First-principles data

crystal & symmetry & functional & result \\
\hline
CdCl3 & C2 & GGA-PBEsol & highest phonon frequency at q = 0 for the cell used in the calculation 288.3 1/cm \\
TiVMoRuN2 & C2 & PET-MAD-S 1.6 (machine-learned potential) & highest phonon frequency at q = 0 for the cell used in the calculation 654.0 1/cm; alloy formation enthalpy from the Imm2 parent compounds Ti₂MoRuN₂ and V₂MoRuN₂ -4.886 meV per atom \\